Calculated properties

When Rh3Al4 [R-3m] is calculated with SevenNet-l3i5 (machine-learned potential), the arithmetic mean of the Voigt and Reuss shear moduli is 41.99 GPa, the E_Hill is 115.7 GPa, the single-crystal elastic constant C11 is 232.2 GPa, the single-crystal elastic constant C12 is 134.8 GPa, the single-crystal elastic constant C13 is 110.5 GPa and the single-crystal elastic constant C33 is 244.2 GPa.
When MgSc3Se [#65] is calculated with MACE-MPA-0 (machine-learned potential), the arithmetic mean of the Voigt and Reuss shear moduli is 20.82 GPa, the E_Hill is 55.90 GPa, the polycrystalline Poisson's ratio ν (Hill average) is 0.342, the longitudinal sound speed in the polycrystalline material is 5.205 km s⁻¹, the isotropic aggregate V_S is 2.548 km s⁻¹ and the Debye temperature (elastic) is 292.7 K.
When Cs2CaZn2S4 [#12] (on the lattice of Cs2CaCd2S4) is calculated with PET-OMAD-S (machine-learned potential), the arithmetic mean of the Voigt and Reuss shear moduli is 13.77 GPa, the E_Hill is 33.48 GPa, the polycrystalline Poisson's ratio ν (Hill average) is 0.215, the longitudinal sound speed in the polycrystalline material is 3.188 km s⁻¹, the isotropic aggregate V_S is 1.920 km s⁻¹ and the Debye temperature (elastic) is 208.4 K.
When MgMnIrPt [F-43m] is calculated with MACE-MPA-0 (machine-learned potential) (remark: not the ground state), the arithmetic mean of the Voigt and Reuss shear moduli is 47.09 GPa, the E_Hill is 129.2 GPa, the single-crystal elastic constant C11 is 182.4 GPa, the single-crystal elastic constant C12 is 162.0 GPa, the single-crystal elastic constant C44 is 112.7 GPa and the polycrystalline Poisson's ratio ν (Hill average) is 0.372.